formula & symmetry & case & functional & remark & result \\
\hline
Mg$_2$Ru$_2$Sn & - & thin (100)-oriented layer, ca. 10 Å thick, in the ordered crystal's own setting, outermost Mg sites occupied by Ag & DFT-PBEsol & - & average nearest-neighbor distance 2.557 angstrom; vertical distance between the top and bottom atoms 8.196 angstrom; minimum distance d$_{min}$ from a substitution site to any atom in the rest of the slab 2.733 angstrom \\
HfTiVSi2Ge & Pmmn & - & PET-OMat-S (machine-learned potential) & - & ΔE$_f$ -0.37 eV per atom \\
BiSb$_5$SeTe$_8$ & Cm & - & PET-MAD-S 1.6+D3(BJ) (machine-learned potential) & - & ΔE$_f$ -0.18 eV per atom \\
TaCo$_2$Al & Fm$\bar{3}$m & $\mathrm{Pb_{Al}}$ center, 1/8 substitution & DFT-r2SCAN & - & density of states N(E) averaged over approximately E$_F$ ± 0.4 eV 0.184 states/eV per atom; spin polarisation near the Fermi level 97.35 %; net μ$_{spin}$ per cell 17 μB; maximum atom-resolved spin moment 1.228 μB \\
TaWSi$_4$ & P4/mmm & - & SOGGA & - & ΔE$_f$ -0.59 eV per atom \\
MgCdTe2 & Pmn21 & - & DFT-PBEsol & - & calculated bandgap energy 1.42 eV \\
ZrNbIr$_{10}$ & C2/m & - & r²SCAN+rVV10 & - & average volume per atom 14.8 Å3/atom \\
Mn$_2$Ge(10$\bar{1}$0) surface & P$\bar{6}$2m & 16.7-Å-thick slab & MACE-MPA-0 (machine-learned potential) & - & surface energy γ 1.60 J m-2 \\
orthorhombic SZO & Pnma & $\mathrm{P_{O}}$ center (site 2 of 2), with 4.17% phosphorus & DFT-HSE06 & - & a-axis length 5.939 angstrom; b lattice parameter 8.139 angstrom; unit-cell parameter c 5.901 angstrom; ⟨d$_{NN}$⟩ (dopant site, 2-fold coordination) 2.468 angstrom; change in average atomic volume 3.387 % \\
HfVMnSi$_2$ & C2/m & - & DFT-r2SCAN & - & mean V–neighbor distance (8 nearest neighbors) 2.695 angstrom \\
IrPdZnSn & I-4m2 & - & r²SCAN+SOC & doubtful: it includes the strain energy of another functional's geometry & ΔE$_f$ -0.30 eV per atom \\
LaYSeS & R3m & $\mathrm{Sc_{Y}}$ center, 1/7 substitution & r²SCAN+SOC & - & substitutional energy 0.57 eV \\
Au$_5$Cu$_7$ & C2/m & neutral $\mathrm{V_{Cu}}$ center (site 3 of 4), 36-atom supercell & r²SCAN+D3(BJ)-ATM+SOC & - & density of states N(E) averaged over approximately E$_F$ ± 0.4 eV 0.294 states/eV per atom \\
Nb$_2$CN(11$\bar{2}$0) surface & P3m1 & 4.6-Å-thick slab & DFT-r2SCAN & - & surface energy γ 2.81 J m-2 \\
ZnGeSbAs & I2$_1$2$_1$2$_1$ & - & r²SCANh & - & average volume per atom 25.2 Å3/atom \\
Sc$_7$Ge$_2$Te$_2$ & Imm2 & neutral $\mathrm{V_{Te}}$ center (7-fold site), 33-atom supercell & DFT-r2SCAN & - & average outward displacement of the defect's nearest neighbors -0.101 angstrom; largest displacement magnitude among host-lattice atoms 0.165 angstrom \\